We ran PBEsol+D3(BJ) on Al2AsSb in R3m (+2% biaxial strain in the (11-20) plane, other dimensions held) and found that its total energy per atom referenced to zero strain is 9.752 meV/atom and its mean in-plane stress (negative in compression) is 2.899 GPa.

When Ga4AlP2As3 in R3m, No. 160 ((0001)-plane biaxial strain: +1%) is calculated with PET-OMAD-S (machine-learned potential), the total energy per atom referenced to zero strain is 2.101 meV/atom and the mean in-plane stress (negative in compression) is 1.528 GPa.

We ran PET-OMat-S (machine-learned potential) on a free-standing 2D crystal of HgGaSSe (ε_biax = +1% in plane) and found that its total energy per atom referenced to zero strain is 1.180 meV/atom and its avg. in-plane σ2D (tension > 0) is 0.658 N/m.

We ran MACE-MPA-0+D3(BJ) (machine-learned potential) on MgAl2S2Se2 in R-3m, No. 166 ((0001)-plane biaxial strain: -0.8%) and found that its total energy per atom referenced to zero strain is 1.084 meV/atom and its mean in-plane stress (negative in compression) is -0.990 GPa.

We ran MACE-MPA-0 (machine-learned potential) on LaPb2TaO6 in C2/m (-3% biaxial strain in the (001) plane) and found that its total energy per atom referenced to zero strain is 13.73 meV/atom and its mean in-plane stress (negative in compression) is -4.810 GPa.

When Ca4Bi2O in I4/mmm (-3% uniaxial strain along [001]) is calculated with PBE+D3(BJ), the total energy per atom referenced to zero strain is 6.367 meV/atom and the applied uniaxial stress (σ > 0 for tension) is -2.679 GPa.

We ran MEAM (force field) on MnFeCoNi5 in Pmm2, No. 25 (+3.6% (001) biaxial strain, out-of-plane dimension fixed) and found that its total energy per atom referenced to zero strain is 33.49 meV/atom and its mean in-plane stress (negative in compression) is 12.11 GPa.

When Ga2TeSe in P-6m2 (-1.6% uniaxial strain along [11-20]) is calculated with SevenNet-0+D3(BJ) (machine-learned potential), the total energy per atom referenced to zero strain is 1.052 meV/atom and the applied uniaxial stress (σ > 0 for tension) is -0.787 GPa.

We ran PET-MAD-S 1.6 (machine-learned potential) on Si3Ge2Sn in P3m1 (+0.5% biaxial strain in the (0001) plane) and found that its total energy per atom referenced to zero strain is 0.537 meV/atom and its mean in-plane stress (negative in compression) is 0.732 GPa.

We ran EAM (force field) on Fe7Ni in C2/m, No. 12 (+2% (001) biaxial strain, out-of-plane dimension fixed) and found that its total energy per atom referenced to zero strain is 13.38 meV/atom and its mean in-plane stress (negative in compression) is 8.817 GPa.

When Bi3SbSe3Te3 in R3m (+3% shear strain between [11-20] and [1-100]) is calculated with PET-MAD-S 1.6+D3(BJ) (machine-learned potential), the total energy per atom referenced to zero strain is 2.064 meV/atom and the shear stress component is 0.706 GPa.

We ran PET-OMat-S (machine-learned potential) on WC-type NbN in P-6m2 (+1.2% biaxial strain in the (10-10) plane) and found that its total energy per atom referenced to zero strain is 7.100 meV/atom and its mean in-plane stress (negative in compression) is 8.251 GPa.

When MgZnO2 in P-3m1, No. 164 (-1.2% [11-20] uniaxial strain) is calculated with rigid-ion Morse (force field), the total energy per atom referenced to zero strain is 1.166 meV/atom and the applied uniaxial stress (σ > 0 for tension) is -3.379 GPa.

We ran SevenNet-0 (machine-learned potential) on Ag6InSn in P4/mmm (+2% uniaxial strain along [001], other dimensions held) and found that its total energy per atom referenced to zero strain is 2.038 meV/atom and its applied uniaxial stress (σ > 0 for tension) is 1.655 GPa.

We ran PET-OMAD-S (machine-learned potential) on TiWRu2 in P4/mmm, No. 123 ((001)-plane biaxial strain: +1.5%) and found that its total energy per atom referenced to zero strain is 6.145 meV/atom and its mean in-plane stress (negative in compression) is 4.488 GPa.

When BaSrTi2O6 in P4mm, No. 99 (+2.4% axial strain along [100] at fixed cross-section) is calculated with rigid-ion Morse (force field) (remark: doubtful), the total energy per atom referenced to zero strain is 4.920 meV/atom and the applied uniaxial stress (σ > 0 for tension) is 5.071 GPa.

We ran rev-vdW-DF2 on WMo3Te8 in Imm2, No. 44 (-0.5% [100] uniaxial strain) and found that its total energy per atom referenced to zero strain is 0.261 meV/atom and its applied uniaxial stress (σ > 0 for tension) is -0.605 GPa.

We ran PET-OMAD-S (machine-learned potential) on LiH in Fm-3m (+2% biaxial strain in the (001) plane, other dimensions held) and found that its total energy per atom referenced to zero strain is 2.183 meV/atom and its mean in-plane stress (negative in compression) is 2.133 GPa.

When In5Ga3Se8 in P3m1, No. 156 (+3.6% shear deformation between [0001] and [1-100]) is calculated with LDA, the total energy per atom referenced to zero strain is 0.934 meV/atom and the shear stress component is 0.286 GPa.

When Ag4VO4 in I-4, No. 82 ((100)-plane biaxial strain: +1%) is calculated with PET-OMat-S (machine-learned potential), the total energy per atom referenced to zero strain is 0.829 meV/atom and the mean in-plane stress (negative in compression) is 0.832 GPa.

We ran GFN1-xTB (tight binding) on GeSi2N4 in Imma, No. 74 ((001)-plane biaxial strain: -2.4%) and found that its total energy per atom referenced to zero strain is 15.77 meV/atom and its mean in-plane stress (negative in compression) is -11.65 GPa.

We ran LDA on paraelectric LiNbO3 in R-3c, No. 167 ((0001)-plane biaxial strain: -1.5%) and found that its total energy per atom referenced to zero strain is 4.903 meV/atom and its mean in-plane stress (negative in compression) is -4.822 GPa.

We ran MACE-MPA-0 (machine-learned potential) on HfZr2Ti3N6 in Cm, No. 8 ((001)-plane biaxial strain: -1.5%) and found that its total energy per atom referenced to zero strain is 8.149 meV/atom and its mean in-plane stress (negative in compression) is -8.242 GPa.

When La3In4Cl in I4/mcm, No. 140 ((100)-plane biaxial strain: -3%) is calculated with PET-OMat-S (machine-learned potential), the total energy per atom referenced to zero strain is 19.05 meV/atom and the mean in-plane stress (negative in compression) is -3.765 GPa.

We ran PET-OMat-S (machine-learned potential) on Ba2NbTiO6 in P4/mmm, No. 123 (+2.25% shear deformation between [100] and [001]) and found that its total energy per atom referenced to zero strain is 2.028 meV/atom and its shear stress component is 2.100 GPa.

We ran rigid-ion Morse (force field) on Ba2CaTi3O9 in Amm2 (+1.5% biaxial strain in the (001) plane) (remark: doubtful) and found that its total energy per atom referenced to zero strain is 5.793 meV/atom and its mean in-plane stress (negative in compression) is 4.892 GPa.

We ran PET-OMAD-S (machine-learned potential) on Hf5NbN6 in P-3m1, No. 164 ((0001)-plane biaxial strain: -0.5%) and found that its total energy per atom referenced to zero strain is 0.739 meV/atom and its mean in-plane stress (negative in compression) is -2.106 GPa.

We ran SevenNet-0 (machine-learned potential) on Ag2GaVTe4 in I-4 (+1% uniaxial strain along [001]) and found that its total energy per atom referenced to zero strain is 0.182 meV/atom and its applied uniaxial stress (σ > 0 for tension) is 0.182 GPa.

When a free-standing 2D crystal of VWSe4 (ε_biax = +1% in plane) is calculated with MACE-MPA-0 (machine-learned potential), the total energy per atom referenced to zero strain is 2.119 meV/atom and the avg. in-plane σ2D (tension > 0) is 1.024 N/m.

We ran PET-OMat-S (machine-learned potential) on Ba2MnFeO6 in P4/mmm, No. 123 (-1.6% [100] uniaxial strain) and found that its total energy per atom referenced to zero strain is 1.678 meV/atom and its applied uniaxial stress (σ > 0 for tension) is -2.584 GPa.

We ran GGA-PBEsol on layered LiCoO2 in R-3m, No. 166 (+4.5% [0001] uniaxial strain) and found that its total energy per atom referenced to zero strain is 9.128 meV/atom and its applied uniaxial stress (σ > 0 for tension) is 8.675 GPa.

We ran GGA-PBE on CaCu3Zn2 in Cmmm, No. 65 (-3% (010) biaxial strain, out-of-plane dimension fixed) (remark: doubtful) and found that its total energy per atom referenced to zero strain is 22.88 meV/atom and its mean in-plane stress (negative in compression) is -6.856 GPa.